- zincblende SiGe, B-Sb pair (BGe–SbSi), an ordered alloy, charge 0, C3v symmetry, local vibrational mode: the 3rd highest of 3, 2-fold degenerate, in a phonon gap: r2SCAN meta-GGA (remark: its lab check passed, but had no case like this) harm. freq. 287 cm^-1, harmonic wavenumber for a supercell of 64 lattice sites with single-k-point sampling 288 cm^-1, ω_harm (defect B: ¹¹B → ¹⁰B) 289 cm^-1
- zincblende gallium monophosphide, Nb substitutional on Ga (NbGa), in its lowest form at each charge: HSE06 hybrid DFT (remark: the spin is unsure; not checked against measurements) formation enthalpy change ΔH_f of the defect (q = -1, E_F = E_VBM) at -1.5% hydrostatic volumetric strain 53 meV, formation enthalpy change ΔH_f of the defect (q = -1, E_F = E_VBM) at +1.5% hydrostatic volumetric strain -52 meV, strain-induced change in formation energy of the defect in charge state -1 with the Fermi level at the valence band maximum, most favourable orientation, (001) biaxial strain of -2% -73 meV, E_form(ε = -1%) − E_form(ε = 0), uniaxial σ ∥ [110], q = -1, E_F = E_V, lowest-energy orientation -57 meV, E_form(ε = +1%) − E_form(ε = 0), uniaxial σ ∥ [110], q = -1, E_F = E_V, lowest-energy orientation -67 meV